Compound  Method  Smallest bond length between Hf of the adsorbate and Si of the surface [Å]  d_min(Hf_ads-Hf_surf) [Å]  Smallest bond length between C of the adsorbate and Hf of the surface [Å]  Smallest bond length between H of the adsorbate and Hf of the surface [Å]  Longest intra-adsorbate Hf-C bond length [Å]  Longest C-C bond length in the adsorbate [Å]
Hf(CH3)Cp adsorbed on Si-terminated HfSi(210) (axes b < c < a)  rev-vdW-DF2  2.57  3.07  2.50  2.25  2.52  1.43